Calculated properties

Task: estimate the r²SCAN-D4//PBE0-D3(BJ) result for the gas-phase reaction Ir(hfac)(CO)2 → Ir(hfac)(CO) + CO (hfac: hexafluoroacetylacetonate) (remark: not checked against measurements).
Answer: enthalpy of reaction at 298 K 310.9 kJ mol⁻¹